ZrN (Fm-3m), in hydrostatic tension by DFT (r2SCAN) (remark: past the first instability in r2SCAN) => relative volume change at 20% mean linear strain 72.8 %
isolated W adatom at a close-packed step edge of Ir(100) by DFT (PBEsol) (remark: the same calculation in r2SCAN+rVV10 missed its lab check on barriers; the adatom is metastable, as it's lower once it enters or rearranges the surface) => activation energy for adatom hopping on the upper terrace 1.695 eV, hop barrier for an adatom attached at the step's foot, moving along the step 1.254 eV, hopping barrier for interlayer transport down the step, measured from the upper-edge site 2.229 eV, step-edge (Ehrlich–Schwoebel) barrier for interlayer hopping, descent saddle minus terrace saddle 0.775 eV, step-descent barrier by exchange, from the upper step edge 1.219 eV, E_ES (exchange), descent saddle relative to terrace saddle -0.236 eV
indium antimonide, K interstitial, each chemical potential set to the energy per atom of the pure element by hybrid DFT (HSE06) (remark: an unsure finite-size correction; a lower state may be missing; not checked against measurements) => midgap formation energy 0.25 eV, ground-state defect charge for E_F − E_V = E_g/2 1 e, formation energy E_f of the defect with charge +1 for a Fermi level at the top of the valence band 0.07 eV
wurtzite AlN (P63mc), Ga on Al's site next to Zr on Al's site, charge 0, spin 1/2, about Cs symmetry, nucleus: Zr with 5 N at 2.06 to 2.72 Å, part of the defect and with the most spin by PBEsol on HSE06 geometries (remark: not checked against measurements) => ⁹¹Zr nuclear quadrupole coupling constant (NQCC) -21.5 MHz
amorphous oxide with a metal composition of In:Ga:Zn = 1:4:1, Zn atom (bonded to 4 O; 2.87 Å from the defect) at an O vacancy (charge +2; the missing O was bonded to 2 Ga and 2 Zn; nearest metals Ga at 2.0 Å, Zn at 2.4 Å, Ga at 2.8 Å, Zn at 2.9 Å and Zn at 3.3 Å) by LAK on r2SCAN geometries (remark: such values missed their lab check; a learned potential made the glass) => ⁶⁷Zn quadrupole coupling constant (C_Q) 20.4 MHz
amorphous Ga-Zn oxide (Ga:Zn = 1:2), Zn atom (bonded to 4 O; 3.57 Å from the defect) at an O vacancy holding one H (charge +1; as H on metal; the missing O was bonded to 3 Ga; nearest metals Ga at 1.8 Å, Ga at 1.9 Å, Ga at 2.5 Å, Zn at 3.4 Å and Zn at 3.6 Å) by DFT (r2SCAN) (remark: such values missed their lab check; a learned potential made the glass; includes a lasting rearrangement of the glass) => ⁶⁷Zn quadrupole coupling constant (C_Q) 26.1 MHz, asymmetry parameter of the nuclear quadrupole interaction 0.44
Mo(110) (clean), band of the symmetric N-H stretch of NH2 bonded to two Mo (one mode per cell) at the reacting site before the step NH2* → NH* + H* (earlier: NH2 is adsorbed alone), lateral cell size 1.1 nm² by rev-vdW-DF2 (remark: such values missed their lab check in r2SCAN+rVV10) => harm. freq. 3305 cm^-1
reaction Rh(EtCp)(chd)* + O* → Rh(cyclo[C(CHCH3)CHCHCHCH])(chd)* + OH* on Rh(100), chd: 1,3-cyclohexadiene by harmonic transition-state theory on r2SCAN+rVV10//rev-vdW-DF2 (remark: the same calculation in rev-vdW-DF2 missed its lab check on barriers) => lg(k_f/s⁻¹) at 200 °C, site-normalised, unit coverages 3.3, lg(k_f/s⁻¹) at 300 °C, site-normalised, unit coverages 4.9, lg(k_f/s⁻¹) at 400 °C, site-normalised, unit coverages 6.1
(110) surface of tungsten with a 2×1 superstructure of oxygen in threefold hollows at half-monolayer coverage, surface W atom (bonded to 2 O and 10 W, and to N of the adsorbate; 1.1 Å below the adsorbate-free surface's top heavy atom) beside the adsorbed product of the step SiMe3(NMe2) → SiMe3* + NMe2*, areal coverage of 0.88 per square nanometer by r2SCAN ΔSCF on r2SCAN+rVV10 geometries (remark: its lab check passed, but had no case like this; the product may have lower forms) => W 4f7/2 binding energy (referenced to the Fermi level, calibrated to one measured line) 31.80 eV, W 4f7/2 binding energy shift relative to the substrate peak 0.41 eV, ΔBE_initial(W 4f7/2) vs. substrate peak 0.48 eV, final-state term of ΔE_B(W 4f7/2) relative to the substrate peak -0.07 eV
a free-standing (100) film of 6 cation layers cut from polar orthorhombic (Pca21) ZrO2, polar axis c, 1×2 cell, bare, doped with 1 Nb for Zr and 1 N for O per 51 Å² cell, dopants in the outermost cation layer by LDA on r2SCAN+rVV10 geometries (remark: not checked against measurements) => Nb solution energy with monoclinic NbON as source and monoclinic ZrO2 as sink -0.047 eV per Nb, change in vacuum-level offset upon doping (face nearer the dopants minus far face) -0.20 eV
F-terminated α-cristobalite SiO2(101) surface (4.9 F/nm²) after replacement of 2.5 O atoms per nm² with 2 F each, reaction O(surface) + 2 HF(g) → 2 F(surface) + H2O(g), lateral cell area of 1.63 nm² by HSE06//r2SCAN+rVV10 (remark: not checked against measurements) => mean energy change of the reaction on going from 1.8 nm⁻² to this coverage -0.83 eV
slab model of the orthorhombic Pca21 ZrO2 (111) surface (free-standing, 6 cation layers), P along c, 1 × (+OH⁻ positive face, +H⁺ negative face), 2 Y-for-Zr substitution and 1 V_O per 46 Å² surface cell, dopants in the first cation layer at the P-head face by r2SCAN on r2SCAN+rVV10 geometries (remark: not checked against measurements; includes a lasting rearrangement of the host; sensitive to the arrangement of H) => vacuum-level offset of the doped film minus that of the undoped film (positively polarized surface relative to negatively polarized surface) -0.81 eV
bare zinc-blende ZnS(110), etch step *ZnCl + HCl(g) → *ZnCl-Cl + H (on 1 S) (HCl splitting its H-Cl bond; once the site has reacted with 1 HCl), 1.22 nm² cell by HSE06-D3(BJ)//r2SCAN+rVV10 (remark: not checked against measurements) => initial-state adsorption energy E_ads (negative values indicate binding) -0.68 eV, ΔE_rxn (separated reactants → product) -0.31 eV
antipolar o-Hf0.5Zr0.5O2 (Pbca) with 3.12% Zn cation substitution compensated by 1.56% vacancies on the O sublattice, epitaxial constraint: polar phase (111), biaxial strain 0%, orientation of lowest energy for this phase, 1 SQS, Zr16Hf15ZnO63 by HSE06 on r2SCAN+rVV10 geometries (remark: not checked against measurements) => calculated energy band gap (counting any defect levels) 5.29 eV
decomposition of chemisorbed or physisorbed CH2C(C)NH2 to surface-bound CHC(C)NH2 and H on Co/Si-terminated CoSi2(110) by rev-vdW-DF2 => breaking C-H bond distance at the TS 1.74 angstrom, ν‡ (magnitude of the imaginary frequency, fixed slab) 698 cm^-1, q_Bader(ads) at the TS -2.03 e, zero-point vibrational energy correction to the forward reaction barrier -0.14 eV
rhombohedral lanthanum aluminate (R-3c), missing La atom adjacent to substitutional Si on the Al site, C1 geometry, q = -2 by PBEsol at r2SCAN's lattice => mean Si–O distance (defect Si to 3 O neighbours) 1.794 angstrom
antimonselite (antimony selenide), Si interstitial by r2SCAN+rVV10 with HSE06 band edges (remark: a lower state may be missing; such peaks were too low in GaN) => free-to-bound emission peak (radiative electron capture, initial q = +4) 0.48 eV
an extra Ir atom in amorphous SiBCN with 8% H, charge -1, Fermi level at mid-gap, mean over cells' lowest sites by r2SCAN+rVV10 on r2SCAN geometries (remark: not checked against measurements; the glass is a bond-switching model; the guest binds to a flaw of the glass in some cells; the glass settled further in some cells) => E_sol (ref. bulk Ir) -0.14 eV, solution energy relative to an isolated Ir atom -7.72 eV
non-crystalline In-Ga oxide of metal composition In:Ga = 1:5, O atom (bonded to 3 Ga; 2.43 Å from the defect) (the lower in shift of 2 such) at an O vacancy (charge +2; the missing O was bonded to 1 In and 2 Ga; nearest metals Ga at 2.2 Å, Ga at 2.4 Å, Ga at 2.8 Å, Ga at 2.8 Å and In at 2.9 Å) by DFT (r2SCAN) (remark: not checked against measurements; a learned potential made the glass; without the cell's charged background, about 0.2 eV higher per unit of positive charge; with the core hole its sign may differ) => initial-state O 1s core-level shift (CLS) from the mean O binding energy in the defect-free film 0.07 eV, initial-state oxygen 1s core-electron binding energy minus that of the same atom without the defect 0.63 eV
amorphous Ga-Zn oxide (Ga:Zn = 1:1), Ga atom (bonded to 4 O; to 5 O without the defect; 3.58 Å from the defect) at an O vacancy holding one H (charge +1; as H on metal; the missing O was bonded to 1 Ga and 3 Zn; nearest metals Zn at 1.7 Å, Zn at 2.0 Å, Ga at 2.1 Å, Zn at 2.9 Å and Ga at 3.4 Å) by DFT (r2SCAN) (remark: not checked against measurements; a learned potential made the glass; without the cell's charged background, about 0.2 eV higher per unit of positive charge; with the core hole its sign may differ) => initial-state Ga 1s core-level shift (CLS) from the mean Ga binding energy in the defect-free film 0.23 eV, initial-state gallium 1s core-electron binding energy minus that of the same atom without the defect 0.14 eV
4H-silicon carbide (P6_3mc), Si-on-C antisite defect adjacent to substitutional Al on the Si site, most stable geometry for each charge state by DD-r2SCAN (remark: not checked against measurements) => charge-state transition level (0/+1) referenced to the VBM 0.82 eV, pressure derivative of the (+1/0) level position above the valence-band maximum 13 meV/GPa, pressure derivative of the (+1/0) level depth below the conduction-band minimum -10 meV/GPa
TiCl4(ads) → TiCl3(ads) + Cl(ads) on TiSi2(111) (C54 phase, Si termination, I precoverage 5.9 nm⁻²), simulation cell of 1.36 nm² in the surface plane by harmonic transition-state theory on rev-vdW-DF2 (remark: this method missed its lab check on clean surfaces' barriers; the layer has a lower arrangement that the search missed; any barrier to entering the layer is left out; only an estimate, as no saddle converged; may be too fast, as any rise to the separated fragments isn't counted) => log10 of the reactive sticking probability at 300 °C, assuming no blocking by the layer -5.4
amorphous InGaZnO4 surface carrying 6.9 × 10¹⁴ OH/cm², band of the symmetric C-H stretch of CH3 bonded to Al (2 modes per cell) at the reacting site before the step O-H* + O-AlMe2* → (O)2AlMe* + CH4 (earlier: AlMe3 monomer binds at O-H and loses Me as CH4), lateral cell size 1.2 nm² by rev-vdW-DF2 (remark: one small patch, and a learned potential made the glass) => average length of the bonds undergoing the stretching vibration 1.106 angstrom
reaction Al(C2H5)* + H* → Al* + C2H6* on Al-terminated D023-ZrAl3(110) by rev-vdW-DF2 (remark: this method puts whole depositions too far uphill) => reaction energy with each species adsorbed separately -0.05 eV